[r2SCAN] BaCu10Y (Pmmm, #47): 5p-projected electron count per Ba site in the occupied bands = 6.0, band center ε_5p − E_F of occupied Ba states = -13.54 eV, 4d-projected electron count per Y site in the occupied bands = 2.2, band center ε_4d − E_F of occupied Y states = -2.84 eV, 3d-projected electron count per Cu site in the occupied bands = 9.8, band center ε_3d − E_F of occupied Cu states = -3.13 eV